Task: estimate the scalar-relativistic r2SCAN result for the vanadium–iron neutral-atom pair in isolation (lowest electronic state found, head-on collision, by centre-of-mass energy) (remark: not checked against measurements).
Answer: minimum interatomic separation R_min in a collision at 300 eV 0.688 angstrom, minimum interatomic separation R_min in a collision at 1000 eV 0.509 angstrom and minimum interatomic separation R_min in a collision at 3000 eV 0.3453 angstrom

Q: What does r2SCAN with semicore states give for an O atom (bonded to 2 In and 1 Ga at 1.94 to 2.19 Å) in amorphous ternary oxide containing indium and gallium in a mole ratio of 1 to 1 (defect-free, quenched sample 1) (remark: such values missed their lab check; a learned potential made the glass)?
A: The ¹⁷O C_Q is -4.15 MHz.

Q: What does scalar-relativistic MP2 give for an isolated pair of neutral Ru atoms (lowest electronic state found, relative to the separate atoms) (remark: not checked against measurements)?
A: The interaction energy at a separation of 0.5 Å is 2782.1 eV, the interaction energy at a separation of 0.6 Å is 1584.5 eV, the interaction energy at a separation of 0.7 Å is 930.1 eV, the interaction energy at a separation of 0.8 Å is 536.6 eV, the interaction energy at a separation of 0.9 Å is 310.6 eV and the interaction energy at a separation of 1 Å is 182.4 eV.

Q: What does r2SCAN meta-GGA give for fcc Cu(111) with one substitutional Sn atom per cell in its top layer (89 Å² surface cell)?
A: The mean Cu-Sn bond length between added atoms and substrate is 2.76 angstrom.

Q: What does r2SCAN+rVV10 give for a free-standing (010) film of 6 cation layers cut from polar orthorhombic (Pca21) Hf0.5Zr0.5O2 (polar axis c, Hf and Zr in alternate planes, with 2 NH3 taken up on each face per 27 Å² cell) (remark: not checked against measurements; sensitive to the arrangement of H)?
A: The magnitude of the vacuum-level offset between the two faces is 0.00 eV and the change in ionization potential relative to the bare film (from the bulk VBM, averaged over both surfaces) is -3.20 eV.

Task: estimate the r2SCAN+rVV10//rev-vdW-DF2 result for the reaction Ir(EtCp)(chd)* + O* → Ir(EtCp)* + cyclo[CH(O)CHCH2CH2CHCH]* on Ir(211) (chd: 1,3-cyclohexadiene) (remark: this method puts whole depositions too far uphill).
Answer: energy of reaction with all species adsorbed separately -0.04 eV

Q: What does PBEsol ΔSCF on r2SCAN+rVV10 geometries give for an O atom (in CH4AlO; bonded to H and Al; accepting an H bond from O) of the adsorbed product of the step O-AlMe2* + H2O → O-AlMe(OH)* + CH4 (earlier: AlMe3 monomer binds at O-H and loses Me as CH4) on non-crystalline InGaZnO₄ carrying 6.9 OH per nm² of surface (coverage 0.86 per nm²) (remark: not checked against measurements; one small patch, and a learned potential made the glass; the surface is metastable, as it has a lower form; the product may have lower forms)?
A: The O 1s BE shift from O with 2 bonded H neighbors in H₂O vapor is -4.27 eV.

Task: estimate the r2SCAN with spin–orbit coupling + Boltzmann transport with a constant mean free path result for CaPd5 [P6/mmm] (r2SCAN structure) (remark: the same calculation in r2SCAN missed its lab check; the mean Hall coefficient's sign depends on the scattering that is assumed).
Answer: ordinary R_H (B ∥ a, B → 0, 295 K) -0.040 ×10⁻¹⁰ m³/C, low-field ordinary Hall coefficient R_H at 295 K for B ∥ c 1.20 ×10⁻¹⁰ m³/C and 295 K ordinary Hall coeff. (low field, avg. over directions, − for electrons, + for holes) 0.373 ×10⁻¹⁰ m³/C

Task: estimate the ωB97M-V//ωB97X-D3(BJ) result for the gas-phase oxidative addition Ir(acac)(CO)2 + N2H4 → Ir(acac)(NH2)2(CO)2 (acac: acetylacetonate) (remark: this method missed its lab check on activation energies; spin-contaminated).
Answer: enthalpy barrier at 298 K with respect to the free reactants on the singlet potential energy surface 208.7 kJ/mol

Q: What does rev-vdW-DF2 give for substrate-free 1L-InSe with one adsorbed Y atom (remark: a further charge may be stable)?
A: The thermodynamically stable charge state with the Fermi level at mid-gap is 1 e.

Q: What does transition-state theory on optB88-vdW//r2SCAN+rVV10 give for the reaction MoO2Cl2 → MoOCl2* + O* at a full inhibitor layer of butanal (bound by butanal → C4H7O* + ½ H2; 4.0 per nm²) on bare (110) face of tungsten (1.48 nm² cell, gas at 10 Pa) (remark: not checked against measurements; the inhibitors move aside, over an unknown barrier; the product can fall back, so it assumes a further step that takes 1 s; with estimated vibrations)?
A: The log10 of net reaction events per site per second at 250 °C, disregarding competing reactions is 3.6, the log10 of net reaction events per site per second at 400 °C, disregarding competing reactions is -0.3 and the log10 of net reaction events per site per second at 550 °C, disregarding competing reactions is -2.8.

Task: estimate the HSE06-D3(BJ)//r2SCAN+rVV10 result for the reaction H2(g) + Cl* → H* + HCl(g) (exchange with a surface group; the two bonds swap partners) at a surface Ge atom on Cl-covered Ge(110) (1.36 nm² cell) (remark: not checked against measurements; includes the strain of a crowded layer).
Answer: adsorption energy prior to reaction, negative for binding -0.01 eV, ΔE_rxn from the separated reactants to the separated products 0.16 eV, energy of reaction from isolated reactants to adsorbed products, before any product desorbs -0.05 eV and desorption energy of the gas-phase product 0.20 eV

Task: estimate the ωB97M-V//ωB97X-D3(BJ) result for the gas-phase dissociative ionization e⁻ + GeH3(OiPr) → GeH3⁺ + OiPr + 2 e⁻ (remark: not checked against measurements).
Answer: thermochemical threshold E_th(0 K) 11.60 eV

Q: What does r2SCAN+rVV10 give for Zn and Hf co-doped wurtzite AlN (25% and 25% of cation sites, respectively) (stress-free, one quasi-random Al24Zn12Hf12N48 cell)?
A: The effective coordination number of nitrogen is 3.8 and the d_mean(N), bond length is 1.961 angstrom.

Task: estimate the DFT-LDA result for Hf₀.₅Zr₀.₅O₂ in the monoclinic P21/c phase (clamped to the polar phase's (001) plane at 0% biaxial strain, in its own lowest orientation, one quasi-random Hf16Zr16O64 cell) (remark: not checked against measurements).
Answer: pseudocubic short-axis length 4.997 angstrom, intermediate pseudocubic lattice parameter 5.198 angstrom and longest pseudocubic axis 5.219 angstrom

Task: estimate the DD-PBE0 on HSE06 geometries result for carbon at the silicon position neighboring a vacancy on the oxygen sublattice in α-quartz SiO₂ (charge +1, spin 1/2, about C1 symmetry, nucleus: O with 1 C at 1.28 Å and 1 Si at 1.71 Å, 3.62 Å from the atom with the most spin) (remark: this charge is never the stable one).
Answer: isotropic hyperfine parameter a for ¹⁷O -5.41 MHz, uniaxial hyperfine constant b of the oxygen-17 nucleus (A∥ = a + 2b) -1.12 MHz, quadrupolar coupling constant χ of oxygen-17 -9.33 MHz and net unpaired spin inside the atomic Voronoi polyhedron 0.015 electrons

Q: What does rev-vdW-DF2//r2SCAN+rVV10 give for the reaction Si3H8(g) → SiH(SiH3)2* + H* (dissociative adsorption) at neighbouring atoms of two dimers in one row (bare Ge and bare Ge) on clean Si(001)-2x1 (2.36 nm² cell) (remark: not checked against measurements; a state with two lone dangling bonds may have a lower, spin-polarized form)?
A: The energy of the product relative to the separated reactants is -1.47 eV.

Q: What does DD-r2SCAN give for a nitrogen self-interstitial in zinc blende BN (in its lowest form at each charge) (remark: not checked against measurements)?
A: The lowest principal value of the defect elastic dipole, q = +1, Fermi energy at the valence-band maximum (expansion positive) is 18.7 eV, the intermediate principal value of the elastic dipole tensor (positive = expansive) for charge state +1, Fermi level at the VBM is 18.7 eV and the maximum eigenvalue of the elastic dipole tensor P_ij for q = +1 and E_F = E_VBM (positive = expansive) is 42.2 eV.

Q: What does r2SCAN-D4//ωB97X-D3(BJ) give for the gas-phase electron-impact dissociative ionization e + VO₂F → VOF⁺ + O + 2e (remark: not checked against measurements)?
A: The thermochemical threshold E_th(0 K) is 14.62 eV.

Q: What does HISS give for a Si dangling bond (backed by three O) near the interface of SiO2 on Si(001) (model 2) (2.6 Å into the amorphous SiO2 from interface 1, total charge 0, reaction: Si• + H2 → Si-H + H) (remark: one path at one site in one model; the products have a lower arrangement; the same calculation in HSE06 missed its lab check)?
A: The final-state energy on the reaction path, measured from the unreacted neutral dangling bond and isolated H₂ is 0.35 eV.

Q: What does ωB97M-V/SMD//B3LYP-D4 with no outer waters give for the aqueous species VO₃F²⁻ (tetrahedral, singlet)?
A: The V–F Wiberg bond index is 0.53 and the WBI(V–O_oxo) is 1.46.

Task: estimate the r2SCAN with HSE06 band edges result for an interstitial manganese atom in m-HfO₂ (in the growth that favours it most, with chemical potentials relative to the elements of 0 eV for Mn) (remark: a lower state may be missing; an unsure finite-size correction; not checked against measurements).
Answer: formation energy in the +4 charge state with the Fermi level at the valence band maximum -7.09 eV and formation energy in the +3 charge state with the Fermi level at the valence band maximum -6.61 eV

Task: estimate the PBE0-D3(BJ)/SMD//B3LYP-D4 with 12 explicit outer waters result for the aqueous half-reaction [Ir(OH)6]²⁻ + e⁻ ⇌ [Ir(OH)6]³⁻ (remark: the method's mean absolute error on like measurements is 0.19 V).
Answer: standard reduction potential E° versus the standard hydrogen electrode -0.33 V

Task: estimate the LC-ωPBE-D3(BJ)/SMD//B3LYP-D4 result for the aqueous cleavage of the Si-O bond of Si(OH)2-O in the ring Si(OH)2O(Si(OH)2O)2 (a cluster model of strained SiO2) by HF (3 further explicit waters, etchant at 1 mol/L, associative path) (remark: this method missed its lab check).
Answer: overall free-energy barrier ΔG‡ (25 °C, largest climb from the reactants or any earlier minimum) 50.1 kJ/mol and decadic logarithm of the Eyring–Polanyi rate per bond in s⁻¹ at 25 °C with etchant at 1 mol dm⁻³ 4.0